Relaxed structures from a DFT study of B on C's site next to S on C's site in SiC (P63mc)

They can include metastable forms and reference structures, such as a clean host or a free molecule. Learned potentials proposed many of the starting structures, and made any amorphous part.

A periodic cell (BC198SSi200, charge -1), relaxed in HSE06:
400
Lattice="15.3638 0 0 -7.6819 13.3055 0 0 0 20.1123" pbc="T T T"
Si 9.219 0.002 -0.001
Si 12.29 0.002 -0.001
Si -1.537 2.662 -0.001
Si 7.683 2.662 -0.001
Si 10.755 2.662 0
Si -3.073 5.322 0
Si -0.001 5.322 -0.001
Si 3.072 5.322 -0.002
Si 6.146 5.322 -0.001
Si 9.219 5.322 -0.001
Si 1.535 7.984 -0.001
Si 4.609 7.984 -0.001
Si 3.072 10.646 -0.002
C 3.069 0.004 1.871
C 6.15 0.003 1.872
C 9.219 0.001 1.883
C 12.29 0.001 1.884
C 15.361 0.002 1.88
C -1.538 2.662 1.885
C 1.534 2.663 1.878
C 4.611 2.663 1.878
C 7.683 2.662 1.883
C 10.754 2.661 1.886
C -3.073 5.322 1.885
C -0.001 5.322 1.883
C 3.072 5.323 1.882
C 6.146 5.322 1.883
C 9.218 5.321 1.885
C -1.537 7.978 1.875
C 1.535 7.984 1.882
C 4.609 7.984 1.883
C 7.681 7.981 1.881
C 10.754 7.978 1.875
C -3.072 10.644 1.874
C 0.004 10.647 1.873
C 3.072 10.646 1.883
C 6.142 10.645 1.879
C 9.214 10.645 1.872
Si 0 1.775 2.512
Si 3.072 1.779 2.502
Si 6.146 1.775 2.511
Si 9.217 1.774 2.516
Si 12.291 1.775 2.516
Si -1.537 4.436 2.515
Si 1.535 4.436 2.511
Si 4.609 4.436 2.511
Si 7.682 4.435 2.514
Si 10.755 4.435 2.516
Si -3.073 7.097 2.513
Si -0.001 7.096 2.513
Si 3.071 7.098 2.511
Si 6.145 7.096 2.512
Si 9.219 7.096 2.513
Si -4.614 9.753 2.497
Si -1.529 9.753 2.498
Si 1.535 9.758 2.512
Si 4.607 9.758 2.511
Si 7.678 9.756 2.503
Si -6.146 12.419 2.501
Si -3.071 12.425 2.495
Si -0.001 12.418 2.51
Si 3.072 12.419 2.514
Si 6.144 12.419 2.51
C -0.001 1.775 4.402
C 3.071 1.789 4.388
C 6.146 1.777 4.401
C 9.218 1.775 4.407
C 12.291 1.775 4.407
C -1.536 4.435 4.406
C 1.536 4.438 4.399
C 4.609 4.438 4.4
C 7.681 4.435 4.404
C 10.754 4.435 4.407
C -3.073 7.097 4.405
C 0.001 7.094 4.403
C 3.072 7.099 4.399
C 6.143 7.095 4.403
C 9.216 7.094 4.404
C -4.623 9.748 4.371
C -1.518 9.746 4.369
C 1.539 9.758 4.401
C 4.606 9.757 4.401
C 7.669 9.752 4.391
C -6.148 12.419 4.392
C -3.072 12.434 4.368
C 0.001 12.417 4.4
C 3.072 12.419 4.405
C 6.142 12.417 4.4
Si 3.077 0.018 4.992
Si 9.216 -0.001 5.028
Si 12.29 0 5.027
Si 15.361 -0.001 5.019
Si -1.535 2.662 5.031
Si 1.536 2.667 5.025
Si 4.61 2.665 5.025
Si 7.679 2.662 5.031
Si 10.754 2.661 5.03
Si -3.072 5.323 5.03
Si 0.002 5.322 5.029
Si 3.072 5.326 5.021
Si 6.143 5.321 5.027
Si 9.216 5.321 5.028
Si -4.61 7.986 5.027
Si -1.534 7.986 5.028
Si 1.535 7.984 5.026
Si 4.607 7.983 5.025
Si 7.679 7.98 5.023
Si -3.063 10.64 4.981
Si -0.001 10.641 5.027
Si 3.071 10.644 5.025
Si 6.139 10.643 5.021
Si 9.207 10.634 4.99
Si -1.537 13.304 5.022
C 3.052 0.045 6.878
C 6.167 0.025 6.905
C 9.222 0.002 6.914
C 12.291 0 6.913
C 15.356 -0.001 6.904
C -1.534 2.661 6.916
C 1.534 2.671 6.906
C 4.606 2.665 6.907
C 7.683 2.669 6.915
C 10.755 2.661 6.915
C 0.007 5.313 6.912
C 3.073 5.329 6.9
C 6.142 5.322 6.911
C 9.213 5.313 6.914
C 12.292 5.317 6.915
C -1.52 7.952 6.914
C 1.539 7.983 6.912
C 4.608 7.983 6.91
C 7.677 7.98 6.911
C 10.74 7.953 6.918
B -3.049 10.63 6.898
C 0.034 10.644 6.913
C 3.081 10.644 6.911
C 6.134 10.642 6.909
C 9.169 10.637 6.883
Si -4.632 11.547 7.297
Si 1.522 0.903 7.533
Si 4.62 0.887 7.533
Si 7.686 0.898 7.542
Si 10.755 0.887 7.542
Si 13.826 0.889 7.543
Si 9.215 3.546 7.545
Si 12.293 3.545 7.545
Si 3.072 3.56 7.539
Si -1.525 6.196 7.541
Si 1.538 6.209 7.541
Si 4.607 6.209 7.541
Si 7.678 6.203 7.541
Si 10.748 6.195 7.542
Si -3.069 8.833 7.542
Si -0.001 8.871 7.54
Si 3.072 8.87 7.541
Si 6.14 8.868 7.539
Si 9.218 8.862 7.53
Si -1.503 11.549 7.541
Si 1.549 11.53 7.539
Si 4.605 11.531 7.54
Si 7.661 11.532 7.529
Si 0.006 3.549 7.557
Si 6.14 3.548 7.556
C 1.474 0.908 9.404
C 4.671 0.903 9.405
C 7.69 0.889 9.436
C 10.756 0.887 9.435
C 13.823 0.885 9.435
C 9.217 3.544 9.436
C 12.293 3.543 9.436
C 0.009 3.553 9.444
C 3.073 3.592 9.414
C 6.138 3.554 9.443
C -1.529 6.192 9.435
C 1.535 6.216 9.434
C 4.611 6.216 9.434
C 7.678 6.197 9.433
C 10.753 6.199 9.437
C 9.204 8.835 9.434
C 0.004 8.868 9.439
C 3.073 8.872 9.435
C 6.141 8.867 9.435
C 1.552 11.534 9.435
C 4.601 11.533 9.434
C 7.648 11.525 9.433
C -3.055 8.811 9.457
C -1.484 11.535 9.457
S -4.625 11.611 9.481
Si -0.005 0.007 10.059
Si 6.156 0.007 10.065
Si 9.22 0.004 10.056
Si 12.29 0.005 10.057
Si -1.523 2.665 10.056
Si 1.586 2.663 10.095
Si 4.561 2.66 10.093
Si 7.67 2.665 10.057
Si 10.755 2.66 10.056
Si -3.069 5.314 10.055
Si 0.006 5.313 10.058
Si 3.073 5.333 10.053
Si 6.14 5.314 10.057
Si 9.215 5.313 10.057
Si -1.512 7.947 10.066
Si 1.538 7.98 10.058
Si 4.605 7.979 10.058
Si 7.66 7.952 10.059
Si 10.758 7.962 10.069
Si -2.872 10.52 10.118
Si 9.019 10.523 10.142
Si 0.036 10.64 10.067
Si 3.074 10.644 10.057
Si 6.114 10.637 10.061
Si 3.073 0.617 10.291
C 0.002 0.001 11.945
C 9.22 -0.001 11.944
C 7.688 2.661 11.944
C 10.755 2.66 11.942
C 13.822 2.659 11.943
C -3.071 5.32 11.944
C -0.001 5.331 11.946
C 3.073 5.325 11.946
C 6.148 5.332 11.944
C 9.217 5.32 11.944
C 1.54 7.985 11.947
C 4.608 7.985 11.945
C 7.676 7.978 11.946
C 3.074 10.644 11.945
C 6.138 10.642 11.948
C 4.609 13.304 11.944
C 6.145 0.005 11.951
C 1.499 2.694 11.976
C 4.648 2.694 11.975
C -1.527 7.975 11.953
C 10.751 7.976 11.951
C -3.052 10.626 11.962
C 0.012 10.641 11.954
C 9.194 10.624 11.974
C -4.609 13.277 12.023
Si 3.073 1.807 12.504
Si -0.003 1.787 12.579
Si 6.149 1.788 12.582
Si 9.219 1.775 12.568
Si 12.291 1.775 12.568
Si -1.53 4.433 12.57
Si 1.527 4.444 12.584
Si 4.619 4.444 12.583
Si 7.676 4.432 12.57
Si 10.755 4.433 12.57
Si -3.068 7.09 12.574
Si 0.007 7.093 12.576
Si 3.073 7.094 12.572
Si 6.141 7.093 12.573
Si 9.214 7.089 12.575
Si -4.607 9.748 12.576
Si -1.512 9.742 12.591
Si 7.657 9.74 12.597
Si 1.543 9.755 12.579
Si 4.604 9.756 12.576
Si -6.146 12.416 12.585
Si -3.07 12.415 12.582
Si 0.001 12.42 12.573
Si 3.073 12.419 12.572
Si 6.145 12.42 12.572
C -0.002 1.772 14.471
C 3.073 1.789 14.452
C 6.148 1.774 14.473
C 9.219 1.775 14.463
C 12.291 1.774 14.462
C -1.534 4.435 14.464
C 1.538 4.445 14.474
C 4.608 4.445 14.474
C 7.68 4.435 14.464
C 10.755 4.435 14.463
C -3.072 7.095 14.465
C 0.002 7.097 14.469
C 3.074 7.1 14.467
C 6.145 7.097 14.466
C 9.216 7.096 14.466
C -4.609 9.758 14.464
C -1.531 9.754 14.475
C 1.539 9.757 14.469
C 4.608 9.757 14.467
C 7.676 9.753 14.477
C -6.152 12.416 14.472
C -3.066 12.416 14.471
C 0.002 12.418 14.466
C 3.073 12.418 14.464
C 6.144 12.417 14.465
Si -0.002 0.001 15.088
Si 3.074 0.016 15.069
Si 6.148 0.001 15.087
Si 9.219 0.002 15.083
Si 12.291 0.001 15.083
Si -1.535 2.66 15.084
Si 1.545 2.662 15.077
Si 4.602 2.663 15.078
Si 7.681 2.661 15.084
Si 10.755 2.66 15.082
Si -3.071 5.32 15.083
Si 0.002 5.322 15.087
Si 3.073 5.326 15.09
Si 6.144 5.322 15.087
Si 9.217 5.32 15.083
Si -4.609 7.982 15.084
Si -1.533 7.98 15.089
Si 1.539 7.983 15.087
Si 4.608 7.983 15.086
Si 7.679 7.979 15.091
Si -6.147 10.646 15.087
Si -3.071 10.647 15.087
Si 0.005 10.646 15.088
Si 3.073 10.645 15.086
Si 6.141 10.646 15.089
C 3.073 0.003 16.963
C 6.147 0.001 16.973
C 9.219 0.001 16.969
C 12.291 0.001 16.97
C 15.362 0 16.973
C -1.538 2.662 16.971
C 1.535 2.664 16.97
C 4.61 2.664 16.97
C 7.684 2.663 16.971
C 10.755 2.662 16.97
C -3.073 5.322 16.969
C -0.001 5.323 16.973
C 3.073 5.325 16.976
C 6.147 5.324 16.973
C 9.218 5.322 16.97
C -4.609 7.983 16.969
C -1.536 7.982 16.972
C 1.537 7.984 16.973
C 4.609 7.984 16.972
C 7.682 7.982 16.974
C -6.146 10.643 16.971
C -3.073 10.643 16.97
C 0.002 10.645 16.972
C 3.073 10.645 16.971
C 6.144 10.645 16.973
Si 1.537 0.89 17.593
Si 4.608 0.89 17.594
Si 7.683 0.889 17.597
Si 10.755 0.888 17.598
Si 13.827 0.889 17.599
Si 0 3.548 17.598
Si 3.073 3.548 17.597
Si 6.145 3.548 17.598
Si 9.219 3.548 17.599
Si 12.291 3.548 17.599
Si -1.537 6.207 17.599
Si 1.536 6.209 17.601
Si 4.609 6.209 17.601
Si 7.682 6.208 17.6
Si 10.755 6.208 17.597
Si -3.073 8.87 17.597
Si 0 8.87 17.599
Si 3.073 8.871 17.6
Si 6.145 8.87 17.6
Si 9.218 8.87 17.598
Si -4.609 11.536 17.593
Si -1.536 11.533 17.597
Si 1.537 11.534 17.598
Si 4.608 11.534 17.599
Si 7.681 11.533 17.598
C 1.534 0.889 19.485
C 4.609 0.888 19.485
C 7.684 0.889 19.487
C 10.755 0.888 19.489
C 13.826 0.889 19.49
C -0.002 3.549 19.489
C 3.072 3.549 19.489
C 6.147 3.549 19.489
C 9.219 3.549 19.49
C 12.29 3.548 19.491
C -1.538 6.207 19.488
C 1.535 6.21 19.491
C 4.61 6.21 19.491
C 7.683 6.208 19.491
C 10.755 6.207 19.487
C -3.073 8.869 19.486
C 0 8.87 19.488
C 3.073 8.871 19.491
C 6.145 8.871 19.49
C 9.218 8.87 19.487
C -4.61 11.533 19.483
C -1.536 11.532 19.486
C 1.538 11.534 19.487
C 4.608 11.533 19.49
C 7.68 11.532 19.487
Si -0.001 0.002 20.107
Si 3.071 0.002 20.102
Si 6.147 0.002 20.104
Si 1.535 2.662 20.107
Si 4.61 2.662 20.107
Si -4.609 7.981 20.106
Si -1.537 7.981 20.107
Si 7.682 7.982 20.109
Si -6.147 10.646 20.104
Si -3.073 10.645 20.106
Si 0.001 10.646 20.106
Si 6.144 10.646 20.108

A periodic cell (BC198SSi200, charge +1), relaxed in DD-r2SCAN (15.1% exact exchange):
400
Lattice="15.3472 0 0 -7.6736 13.291 0 0 0 20.0951" pbc="T T T"
Si 0 0.001 -0.001
Si -1.534 2.66 -0.001
Si 1.533 2.66 -0.001
Si -3.068 5.317 0
Si 0 5.317 0
Si 3.068 5.317 0
Si -4.604 7.975 -0.001
Si -1.535 7.974 -0.001
Si 1.534 7.974 -0.001
Si 4.603 7.975 -0.001
Si 7.673 7.975 -0.002
Si -6.139 10.633 -0.001
Si 6.139 10.633 -0.001
C 0 0.001 1.884
C 3.066 0.001 1.88
C 6.137 -0.001 1.879
C 9.21 -0.001 1.879
C 12.28 0.001 1.88
C -1.534 2.659 1.884
C 1.534 2.659 1.884
C 4.601 2.66 1.88
C 7.673 2.66 1.879
C 10.745 2.66 1.88
C -3.068 5.317 1.885
C 0 5.317 1.885
C 3.068 5.317 1.885
C 6.137 5.319 1.88
C 9.21 5.319 1.88
C -4.604 7.975 1.884
C -1.535 7.974 1.885
C 1.534 7.974 1.885
C 4.603 7.975 1.884
C 7.673 7.976 1.883
C -6.139 10.633 1.884
C -3.07 10.63 1.881
C 0 10.63 1.882
C 3.07 10.63 1.881
C 6.139 10.633 1.884
Si 0 1.773 2.51
Si 3.067 1.773 2.506
Si 6.136 1.774 2.495
Si 9.211 1.774 2.495
Si 12.28 1.773 2.506
Si -1.534 4.431 2.511
Si 1.534 4.431 2.511
Si 4.603 4.432 2.507
Si 7.673 4.438 2.496
Si 10.744 4.432 2.507
Si -3.07 7.089 2.51
Si 0 7.088 2.511
Si 3.069 7.089 2.51
Si 6.138 7.091 2.507
Si 9.208 7.091 2.507
Si -4.606 9.746 2.508
Si -1.536 9.746 2.508
Si 1.535 9.746 2.508
Si 4.605 9.746 2.508
Si 7.673 9.747 2.509
Si -6.141 12.405 2.508
Si -3.076 12.402 2.497
Si 0 12.402 2.496
Si 3.076 12.402 2.497
Si 6.14 12.405 2.508
C 0 1.772 4.402
C 3.068 1.772 4.399
C 6.136 1.774 4.388
C 9.211 1.774 4.388
C 12.279 1.772 4.399
C -1.535 4.431 4.402
C 1.534 4.431 4.402
C 4.604 4.432 4.4
C 7.673 4.444 4.385
C 10.743 4.432 4.4
C -3.07 7.09 4.402
C 0 7.089 4.402
C 3.069 7.09 4.402
C 6.139 7.093 4.397
C 9.208 7.093 4.397
C -4.606 9.747 4.4
C -1.536 9.747 4.402
C 1.535 9.747 4.402
C 4.606 9.747 4.4
C 7.673 9.748 4.401
C -6.141 12.405 4.4
C -3.082 12.399 4.387
C 0 12.403 4.39
C 3.081 12.399 4.387
C 6.141 12.405 4.4
Si 0 0.001 5.019
Si 3.062 0 5.014
Si 12.284 0 5.014
Si -1.533 2.66 5.02
Si 1.533 2.66 5.02
Si 4.599 2.66 5.012
Si 7.673 2.679 4.971
Si 10.748 2.66 5.012
Si -3.068 5.318 5.02
Si 0 5.317 5.021
Si 3.068 5.318 5.02
Si 6.136 5.325 5.011
Si 9.21 5.325 5.011
Si -4.605 7.976 5.018
Si -1.535 7.973 5.02
Si 1.534 7.973 5.02
Si 4.605 7.976 5.018
Si 7.673 7.977 5.019
Si -3.074 10.629 5.014
Si 0 10.63 5.015
Si 3.074 10.629 5.014
Si 6.14 10.633 5.02
Si 9.207 10.633 5.02
Si -1.554 13.282 4.969
Si 1.553 13.282 4.969
C 0 -0.001 6.905
C -1.534 2.659 6.906
C 1.534 2.659 6.906
C 4.601 2.658 6.903
C 7.673 2.679 6.867
C 10.745 2.658 6.903
C -3.07 5.318 6.906
C 0 5.317 6.906
C 3.069 5.318 6.906
C 6.139 5.325 6.895
C 9.207 5.325 6.895
C -4.606 7.977 6.904
C -1.535 7.976 6.907
C 1.535 7.976 6.907
C 4.605 7.977 6.904
C 7.673 7.978 6.905
C -6.14 10.633 6.906
C -3.074 10.633 6.903
C 0 10.635 6.91
C 3.073 10.633 6.903
C 6.14 10.633 6.906
C -4.607 13.289 6.904
C -1.556 13.28 6.866
C 1.555 13.28 6.866
C 4.607 13.289 6.904
Si 7.673 0.882 7.236
Si 1.53 0.888 7.533
Si 4.59 0.889 7.521
Si 10.757 0.889 7.521
Si 13.817 0.888 7.533
Si 0 3.547 7.535
Si 3.064 3.548 7.535
Si 12.283 3.548 7.535
Si 6.125 3.562 7.513
Si 9.222 3.562 7.513
Si -1.534 6.202 7.535
Si 1.533 6.202 7.535
Si 4.601 6.208 7.531
Si 7.673 6.209 7.532
Si 10.746 6.208 7.531
Si -3.072 8.857 7.532
Si 0 8.855 7.535
Si 3.071 8.857 7.532
Si 6.139 8.862 7.535
Si 9.207 8.862 7.535
Si -4.61 11.517 7.533
Si -1.542 11.507 7.521
Si 1.542 11.507 7.521
Si 4.61 11.517 7.533
Si 7.673 11.519 7.535
C 1.523 0.89 9.424
C 4.572 0.887 9.424
S 7.673 0.887 9.404
C 10.774 0.887 9.424
C 13.823 0.89 9.424
C 0 3.547 9.424
C 3.066 3.545 9.425
C 12.28 3.545 9.425
C 6.109 3.585 9.396
C 9.237 3.585 9.396
C -1.533 6.203 9.425
C 1.532 6.203 9.425
C 4.593 6.216 9.421
C 7.673 6.21 9.425
C 10.754 6.216 9.421
C -3.072 8.851 9.422
C 0 8.861 9.426
C 3.071 8.851 9.422
C 6.138 8.862 9.426
C 9.208 8.862 9.426
C -4.61 11.517 9.427
C -1.552 11.492 9.424
C 1.552 11.492 9.424
C 4.609 11.517 9.427
C 7.673 11.52 9.427
Si 0 5.317 10.05
Si 0 -0.001 10.052
Si -1.53 2.663 10.052
Si 1.529 2.663 10.052
Si 4.594 2.672 10.065
Si 10.753 2.672 10.065
Si 7.673 2.956 10.134
Si -3.066 5.32 10.051
Si 3.065 5.32 10.051
Si 6.119 5.358 10.056
Si 9.227 5.358 10.056
Si -4.605 7.977 10.052
Si -1.535 7.97 10.051
Si 1.535 7.97 10.051
Si 4.605 7.977 10.052
Si 7.673 7.981 10.053
Si -3.098 10.599 10.055
Si 0 10.618 10.062
Si 3.097 10.599 10.055
Si 6.145 10.629 10.053
Si 9.201 10.629 10.053
Si -4.647 13.286 10.056
Si 4.646 13.286 10.056
Si -1.769 13.157 10.155
Si 1.769 13.157 10.155
C 0 0 11.934
C -1.525 2.658 11.932
C 1.525 2.658 11.932
C 4.568 2.658 11.936
C 10.779 2.658 11.936
C -3.067 5.318 11.932
C 0 5.317 11.932
C 3.066 5.318 11.932
C 6.123 5.348 11.936
C 9.224 5.348 11.936
C -4.601 7.981 11.933
C -1.535 7.974 11.932
C 1.534 7.974 11.932
C 4.601 7.981 11.933
C 7.673 7.98 11.935
C -3.079 10.621 11.937
C 0 10.627 11.936
C 3.079 10.621 11.937
C 6.141 10.632 11.935
C 9.206 10.632 11.935
C -4.614 13.287 11.938
C 4.614 13.287 11.938
B 7.673 2.659 11.973
C -1.57 13.254 11.968
C 1.57 13.254 11.968
Si 0 1.773 12.565
Si 3.051 1.775 12.567
Si 6.098 1.769 12.584
Si 9.249 1.769 12.584
Si 12.296 1.775 12.567
Si -1.533 4.431 12.563
Si 1.533 4.431 12.563
Si 4.603 4.435 12.566
Si 10.743 4.435 12.566
Si 7.673 4.476 12.593
Si -3.07 7.088 12.564
Si 0 7.087 12.563
Si 3.07 7.088 12.564
Si 6.132 7.101 12.568
Si 9.215 7.101 12.568
Si -4.611 9.74 12.569
Si -1.54 9.739 12.568
Si 1.539 9.739 12.568
Si 4.611 9.74 12.569
Si 7.673 9.746 12.567
Si -6.147 12.401 12.569
Si -3.103 12.378 12.597
Si 0 12.39 12.577
Si 3.103 12.378 12.597
Si 6.147 12.401 12.569
C 0 1.772 14.453
C 3.063 1.771 14.455
C 6.12 1.761 14.477
C 9.227 1.761 14.477
C 12.283 1.771 14.455
C -1.535 4.43 14.452
C 1.534 4.43 14.452
C 4.606 4.43 14.456
C 10.741 4.43 14.456
C 7.673 4.454 14.484
C -3.07 7.089 14.452
C 0 7.089 14.451
C 3.069 7.089 14.452
C 6.137 7.094 14.456
C 9.21 7.094 14.456
C -4.606 9.745 14.456
C -1.536 9.746 14.454
C 1.535 9.746 14.454
C 4.606 9.745 14.456
C 7.673 9.747 14.454
C -6.142 12.403 14.455
C -3.079 12.397 14.469
C 0 12.407 14.457
C 3.078 12.397 14.469
C 6.141 12.403 14.455
Si 0 0.001 15.077
Si 3.062 0.001 15.082
Si 6.133 0 15.086
Si 9.214 0 15.086
Si 12.284 0.001 15.082
Si -1.533 2.659 15.076
Si 1.532 2.659 15.076
Si 4.599 2.656 15.083
Si 7.673 2.659 15.06
Si 10.748 2.656 15.083
Si 0 5.316 15.074
Si 3.07 5.315 15.074
Si 6.138 5.323 15.084
Si 9.209 5.323 15.084
Si 12.276 5.315 15.074
Si -4.605 7.974 15.077
Si -1.535 7.972 15.075
Si 1.535 7.972 15.075
Si 4.604 7.974 15.077
Si 7.673 7.975 15.076
Si -3.073 10.626 15.083
Si 0 10.632 15.077
Si 3.073 10.626 15.083
Si 6.14 10.632 15.078
Si 9.206 10.632 15.078
C 0 0 16.959
C 3.067 0 16.961
C 12.28 0 16.961
C -1.534 2.659 16.958
C 1.533 2.659 16.958
C 4.599 2.66 16.964
C 7.673 2.658 16.953
C 10.747 2.66 16.964
C -3.068 5.317 16.958
C 0 5.317 16.957
C 3.068 5.317 16.958
C 6.135 5.319 16.965
C 9.212 5.319 16.965
C -4.603 7.974 16.959
C -1.535 7.974 16.957
C 1.534 7.974 16.957
C 4.603 7.974 16.959
C 7.673 7.975 16.959
C -6.139 10.632 16.959
C -3.07 10.63 16.962
C 0 10.631 16.958
C 3.07 10.63 16.962
C 6.139 10.632 16.959
C -1.536 13.286 16.965
C 1.535 13.286 16.965
Si 1.533 0.888 17.587
Si 4.603 0.887 17.587
Si 7.673 0.888 17.584
Si 10.744 0.887 17.587
Si 13.814 0.888 17.587
Si 0 3.545 17.586
Si 3.067 3.546 17.587
Si 6.139 3.544 17.583
Si 9.208 3.544 17.583
Si 12.279 3.546 17.587
Si -1.534 6.202 17.585
Si 1.534 6.202 17.585
Si 4.602 6.203 17.588
Si 7.673 6.203 17.587
Si 10.745 6.203 17.588
Si -3.07 8.858 17.587
Si 0 8.859 17.585
Si 3.069 8.858 17.587
Si 6.138 8.86 17.586
Si 9.208 8.86 17.586
Si -4.605 11.518 17.587
Si -1.535 11.516 17.588
Si 1.535 11.516 17.588
Si 4.605 11.518 17.587
Si 7.673 11.519 17.586
C 1.533 0.887 19.475
C 4.603 0.886 19.475
C 7.673 0.886 19.474
C 10.744 0.886 19.475
C 13.813 0.887 19.475
C 0 3.545 19.476
C 3.067 3.546 19.476
C 6.138 3.545 19.474
C 9.209 3.545 19.474
C 12.28 3.546 19.476
C -1.534 6.203 19.475
C 1.534 6.203 19.475
C 4.601 6.203 19.477
C 7.673 6.203 19.476
C 10.745 6.203 19.477
C -3.069 8.859 19.476
C 0 8.859 19.474
C 3.069 8.859 19.476
C 6.138 8.861 19.476
C 9.209 8.861 19.476
C -4.605 11.519 19.476
C -1.535 11.517 19.476
C 1.534 11.517 19.476
C 4.604 11.519 19.476
C 7.673 11.519 19.476
Si 3.067 0.001 20.091
Si 6.138 0 20.089
Si 9.209 0 20.089
Si 12.279 0.001 20.091
Si 4.602 2.66 20.09
Si 7.673 2.66 20.088
Si 10.744 2.66 20.09
Si 6.137 5.318 20.09
Si 9.21 5.318 20.09
Si -3.07 10.631 20.092
Si 0 10.63 20.092
Si 3.07 10.631 20.092
